cubic strontium titanium oxide, at 4.5 GPa; GGA-PBEsol; ν_VRH 0.247; speed of sound (longitudinal, polycrystalline) 8.400 km s⁻¹; aggregate shear-wave velocity VS 4.872 km s⁻¹; θD from the mean sound velocity 712.6 K [experiment: SrTiO3 (Pm-3m) at ambient pressure: Debye temperature 490 K; SrTiO3 (perovskite structure, Pm-3m) at ambient pressure: longitudinal speed of sound 8.03 km/s (polycrystal), transverse speed of sound 4.78 km/s (polycrystal); SrTiO3 (perovskite, cubic, Pm-3m) at ambient pressure: Poisson's ratio 0.226 (298 K, Hill average of single-crystal constants, ultrasonic pulse)]
trigonal ZnCdSe2 in P3m1, No. 156; GGA-PBE; density 5.219 g/cm³; mean nearest-neighbour distance 2.539 Å; unit cell dimension a 4.210 Å; c lattice constant 6.959 Å; mean distance d_avg of the 4 nearest atoms from the Se site 2.591 Å
orthorhombic NiCoWMn in Fmmm, No. 69, -1.5% biaxial strain in the (001) plane; LDA; atomic volume 11.0 A^3/atom
rhombohedral CrTiC2 in R-3m, No. 166, -1.2% uniaxial strain along [0001]; PET-OMat-S (machine-learned potential); atomic volume 9.2 A^3/atom
trigonal Zn4S3Se in P3m1, No. 156, +1.5% biaxial strain in the (11-20) plane; GGA-PBEsol; strain component in the direction normal to (11-20) -1.190 %
Mn2CoNiP2 in Pmn21; GGA-PBEsol; unit cell dimension a 3.412 Å; lattice parameter b 5.775 Å; c lattice constant 6.619 Å; density 7.370 g/cm³; mean nearest-neighbour distance 2.218 Å; shortest center-to-vertex distance in the Co coordination polyhedron 2.153 Å
orthorhombic Al3In3Sc2N8 in Cmm2, No. 35, +0.75% shear strain between [100] and [001]; HSE; theoretical band gap Eg 2.63 eV
GaInZr2N4 in Cmmm; r²SCAN; DOS within ~0.2 eV of EF 0.246 states/eV per atom